Compound, Space group, Functional, Formation energy [eV per atom], expt.
Zr3TiO8, P-1, hybrid DFT (HSE06), -3.47, -
Sr4Mg4Co3SnP8O32, P1, r2SCAN+U, -2.71, -
CuGd2TlSe4, Cmcm, r2SCAN+rVV10, -1.51, -
IrTi3N, Cmcm, DFT (PBEsol), -1.24, -
Hf5YN6, C2/m, DFT (r2SCAN), -1.92, -
Co3Nb2Ge, P63/mmc, DFT (r2SCAN), -0.24, -
GaGeO2, R-3m, DFT (r2SCAN), -1.46, -
In2GeSe, R-3m, r2SCAN+rVV10, -0.17, -
Y3Ni13B2, P6/mmm, DFT (r2SCAN), -0.40, -
Au3BaLi2, Cmcm, DFT (PBEsol), -0.55, -
Ca4B6O13, I-43m, DFT (r2SCAN), -2.88, -
Lu2W3O12, Pbcn, hybrid DFT (HSE06), -2.69, -
ZnTi4N2, R-3m, DFT (r2SCAN), -1.26, -
TiLaSbO6, P312, HSEsol, -2.78, -
ZrB, Cmcm, DFT (PBEsol), -0.73, -
Fe9Sc2Ho, R-3m, DFT (r2SCAN), -0.09, -
Al35CuAs36, P-3m1, DFT (PBEsol), -0.25, -
LiSbTeO6, P-31c, DFT (r2SCAN), -1.45, -
CdZn4Te5, I-4, r2SCAN+rVV10, -0.53, -
Bi8PbSi7O28, Cm, DFT (r2SCAN), -2.07, -
RuZr5Sb2, I4/mcm, DFT (r2SCAN), -0.66, -
IrY3O6, R-3, r2SCANh, -3.08, -
CoZr6As2, P-62m, DFT (r2SCAN), -0.78, -
CuK2Cl5, Pnma, r2SCAN+rVV10, -1.47, -
NbTa7Ag4F48, P1, r2SCAN+D4, -3.06, -
PtMg16Sr7P16, Cm, r2SCANh, -1.05, -
CaTiGeO5, P21/c, hybrid DFT (HSE06), -2.73, -
NaV3O7, C2, DFT (r2SCAN), -2.57, -
CoGdSi, Pnma, DFT (r2SCAN), -0.60, -
Hf3As2, Pnma, DFT (r2SCAN), -1.04, -
CdI2-type SnSe2, -, vdW-DF-cx, -0.34, "formation enthalpy -124.7 kJ/mol, or -0.4308 eV/atom (298 K)"
beta-AgK2F4, -, DFT (r2SCAN), -2.30, -